First-principles data

crystal & symmetry & case & method & remark & result \\
\hline
Ir2Ni & P-3m1 & - & r²SCAN & - & density of states N(E) averaged over approximately E$_F$ ± 0.2 eV 1.191 states/eV per atom; mean carrier speed at the Fermi energy 4.253 10⁵ m/s \\
LaMnZn$_2$ & P4/mmm, tetragonal & ε_[100] = -1%, uniaxial & DFT-LDA & - & density of states N(E) averaged over approximately E$_F$ ± 0.2 eV 0.757 states/eV per atom; spin polarization around the Fermi energy -14.46 %; largest atomic spin magnetic moment 3.592 μ_B \\
ordered Sn$_{0.5}$Ge$_{0.5}$STe$_{0.5}$Se$_{0.5}$ & - & atomically thin sheet & rSCAN & doubtful & density of states N(E) averaged over approximately E$_F$ ± 0.2 eV 0.201 states/eV per atom \\
Co$_3$Ge$_2$SiTi$_3$ & P$\bar{6}$, hexagonal & (0001) plane strained biaxially by -1% & GGA-PBEsol & - & density of states N(E) averaged over approximately E$_F$ ± 0.2 eV 0.726 states/eV per atom; ΔE vs. the undeformed cell 2.336 meV/atom; ⟨σ$_∥$⟩ (tension positive) -2.950 GPa \\
NbVW2 & P2/m & +1.2% uniaxial strain along [010] & GGA-PBE & - & density of states N(E) averaged over approximately E$_F$ ± 0.2 eV 0.817 states/eV per atom; mean carrier speed at the Fermi energy 4.696 10⁵ m/s; ΔE vs. the undeformed cell 1.312 meV/atom; applied uniaxial stress (σ > 0 for tension) 2.073 GPa \\
AgIn & P4/mmm, tetragonal & (001) plane strained biaxially by +2.4% & revPBE+D3(BJ) & - & density of states N(E) averaged over approximately E$_F$ ± 0.2 eV 0.354 states/eV per atom; mean carrier speed at the Fermi energy 11.55 10⁵ m/s; ⟨σ$_∥$⟩ (tension positive) 1.987 GPa \\
Mn2ZnAl & P4/mmm & -0.8% uniaxial strain along [001] & GGA-PBE & - & density of states N(E) averaged over approximately E$_F$ ± 0.2 eV 0.683 states/eV per atom; mean carrier speed at the Fermi energy 3.676 10⁵ m/s; spin polarization around the Fermi energy -48.36 %; largest atomic spin magnetic moment 2.543 μ_B \\
Se$_3$TaTeW & P3m1, trigonal & ε_[1$\bar{1}$00] = +2%, uniaxial & r²SCAN & - & density of states N(E) averaged over approximately E$_F$ ± 0.2 eV 0.502 states/eV per atom \\
B2 MnRh & - & - & optB88-vdW & - & density of states N(E) averaged over approximately E$_F$ ± 0.2 eV 0.849 states/eV per atom; spin polarization around the Fermi energy 76.03 %; Hill-averaged shear modulus G$_H$ 80.33 GPa; Young's modulus E in the Hill approximation 210.8 GPa; second-order elastic constant C$_{11}$ 262.9 GPa; second-order elastic constant C$_{12}$ 148.5 GPa \\
Cu$_2$P$_2$Zr & P$\bar{3}$m1, trigonal & ε_[0001] = +2.4%, uniaxial & GGA-PBE & - & density of states N(E) averaged over approximately E$_F$ ± 0.2 eV 0.156 states/eV per atom \\
BaNa$_2$O$_4$Sn & P$\bar{6}$m2, hexagonal & with the lattice vectors of Na$_2$PbSnO$_4$ & GGA-PBE & - & density of states N(E) averaged over approximately E$_F$ ± 0.2 eV 0.115 states/eV per atom \\
TaVN2 & P3m1 & - & GGA-PBE & - & density of states N(E) averaged over approximately E$_F$ ± 0.2 eV 0.434 states/eV per atom; mean carrier speed at the Fermi energy 2.544 10⁵ m/s \\
C15 LuFe2 & Fd-3m & no spin & LDA (VWN) & - & density of states N(E) averaged over approximately E$_F$ ± 0.2 eV 2.151 states/eV per atom \\
titanium(III) nitride (TiN) & Fm$\bar{3}$m, cubic & with the lattice vectors of ZrN & BLYP & - & density of states N(E) averaged over approximately E$_F$ ± 0.2 eV 0.671 states/eV per atom; mean carrier speed at the Fermi energy 4.838 10⁵ m/s \\
NaLaVO4 & I4mm & +1.8% shear strain between [001] and [100] & GGA-PBE & - & density of states N(E) averaged over approximately E$_F$ ± 0.2 eV 0.505 states/eV per atom; spin polarization around the Fermi energy 86.89 %; largest atomic spin magnetic moment 0.703 μ_B; ΔE vs. the undeformed cell 0.721 meV/atom; shear component of the stress tensor 1.026 GPa \\
Fe$_4$Ni & Fmmm, orthorhombic & (001)-plane biaxial strain: +2%, cell clamped out of plane & GGA-PBEsol & - & density of states N(E) averaged over approximately E$_F$ ± 0.2 eV 1.089 states/eV per atom; spin polarization around the Fermi energy -0.36 %; largest atomic spin magnetic moment 2.451 μ_B; ΔE vs. the undeformed cell 10.78 meV/atom; ⟨σ$_∥$⟩ (tension positive) 7.710 GPa \\